Calculated properties

CsRbS (P6_3/mmc, hexagonal) / PET-OMAD-S (machine-learned potential) / modulus of rigidity (Hill average) 12.33 GPa / E_VRH 30.48 GPa / elastic stiffness constant C11 41.63 GPa / elastic stiffness constant C12 23.96 GPa / elastic stiffness constant C13 9.15 GPa / elastic stiffness constant C33 21.87 GPa
SrCdC2N4 (P2/m, monoclinic) / TASK / calculated bandgap energy 3.3 eV